DFT results

ωB97M-V//ωB97X-D3(BJ) run on the gas-phase abstraction Sn(CH3)4 + H → Sn(CH2)(CH3)3 + H2 (remark: this method missed its lab check on activation energies) finished: activation enthalpy at 298 K (from separated reactants, doublet path) = 39.1 kJ/mol
r2SCAN run on Ti diffusion along the coincidence interface of Mo(110) with Si-terminated 3C-SiC(111), matched at 6:5 surface cells, rotated by 19.5°, SiC strained by 2.3% and 0.2% (remark: this method missed its lab check; an idealized interface; may depend on the cell's width) finished: migration barrier of the Ti interstitial or interstitialcy (along [-111]) = 1.17 eV, migration barrier of the Ti interstitial or interstitialcy (along [1-12]) = 1.17 eV
RPBE + Boltzmann transport run on orthorhombic Lu-Ni-Al compound Lu₂Ni₂Al in Immm (remark: the same calculation in r2SCAN missed its lab check) finished: phonon-limited resistivity at 373 K (along a) = 15.2 μΩ cm, phonon-limited resistivity at 373 K (along b) = 59.1 μΩ cm, phonon-limited resistivity at 373 K (along c) = 31.3 μΩ cm, phonon-limited resistivity at 373 K (averaged over directions) = 26.2 μΩ cm
rev-vdW-DF2 run on adsorbate-free Mo(110), band of the antisymmetric C-H stretch of CH3 bonded to Al and Mo (one mode per cell) at the reacting site after the step AlMe3 → AlMe2* + Me*, 1.1 nm² cell (remark: the product may have lower forms) finished: mean length of the stretching bonds = 1.104 Å